First-principles data

CsHBrCl [Ima2] by r2SCAN+rVV10 => Br a-axis RMS displacement at 298 K 0.238 Å, rms vibrational amplitude of Br in the b direction at 298 K 0.201 Å, root mean square atomic displacement (Br, ∥ c, 298 K) 0.208 Å, Cl a-axis RMS displacement at 298 K 0.258 Å, rms vibrational amplitude of Cl in the b direction at 298 K 0.207 Å, root mean square atomic displacement (Cl, ∥ c, 298 K) 0.222 Å
benzonitrile [Pc] by r2SCAN+rVV10 => average vibrational frequency of the carbon atoms 804 cm^-1, average vibrational frequency of the hydrogen atoms 1626 cm^-1, average vibrational frequency of the nitrogen atoms 681 cm^-1
2H-tungsten disulfide [P6₃/mmc], holes by r2SCAN with spin–orbit coupling (remark: The undoped crystal's own electrons and holes change the coefficient by 10 μV/K or more up to 10¹⁸ per cm³ at 900 K, and the second set's often at heavier doping and lower temperature too. Those values hang on the gap, and on giving electrons and holes the same relaxation time. r2SCAN usually makes a gap too narrow. HSE06 gives these bands a gap of 1.51 eV) => S at carrier concentration 1e+18 cm⁻³ and T = 600 K 529 μV K⁻¹, S at carrier concentration 1e+19 cm⁻³ and T = 600 K 332 μV K⁻¹, S at carrier concentration 1e+20 cm⁻³ and T = 600 K 155 μV K⁻¹, S at carrier concentration 1e+21 cm⁻³ and T = 600 K 58 μV K⁻¹
manganese chromite [Fd3̄m] by r2SCAN+U => μ_0M 0.15 T; vs experimental value: saturation moment per atom 0.166 μB (spinel)
zinc metatitanate [R3̄c], conduction electrons by HSE06 with spin–orbit coupling => S at carrier concentration 1e+18 cm⁻³ and T = 600 K -786 μV K⁻¹, S at carrier concentration 1e+19 cm⁻³ and T = 600 K -588 μV K⁻¹, S at carrier concentration 1e+20 cm⁻³ and T = 600 K -390 μV K⁻¹, S at carrier concentration 1e+21 cm⁻³ and T = 600 K -195 μV K⁻¹
PtSeS [P2₁/m], at 600 K by r2SCAN+rVV10 => frequency at 50% cumulative lattice thermal conductivity for 100 nm grains 81 cm^-1, frequency at 90% cumulative lattice thermal conductivity for 100 nm grains 136 cm^-1
rock-salt YSb [Fm-3m] by HSE06 with spin–orbit coupling => intrinsic Seebeck coefficient at 300 K -9 μV K⁻¹, intrinsic Seebeck coefficient at 600 K -16 μV K⁻¹, intrinsic Seebeck coefficient at 900 K -22 μV K⁻¹
stibivanite-2M (VSb₂O₅) by r2SCAN+U => c_v at 298 K 0.408 J g⁻¹ K⁻¹